When CoPdIn₂ [P4/mmm] is calculated with r2SCAN, the L* is 73, the colour parameter a* is -1, the CIE 1976 b* coordinate is 0.00 and the chroma (C*ab) is 1.